hydroxylated monoclinic HfO2(-111), with 2.3 terminal OH and 2.3 bridging OH per nm², reaction O-SiH(NMe2)2* + H2O → O-SiH(NMe2)(OH)* + HNMe2 (co-reactant's ligand exchange; following O-H* + SiH(NMe2)3 → O-SiH(NMe2)2* + HNMe2; the grafted Si is bonded to one O of the surface), 1.31 nm² cell by HSE06-D3(BJ)//r2SCAN+rVV10 (remark: not checked against measurements; includes a rearrangement after desorption; the by-product is still bonded) -> desorption energy of the gas-phase product -0.22 eV
hydroxylated α-Al2O3(0001) (15.3 bridging OH nm⁻²), reaction O-H* + Sn(iPr)(NMe2)3 → O-Sn(iPr)(NMe2)2* + HNMe2 (first ligand exchange), 1.37 nm² cell by HSE06-D3(BJ)//r2SCAN+rVV10 (remark: not checked against measurements; includes a rearrangement after desorption) -> desorption energy of the gas-phase product -0.68 eV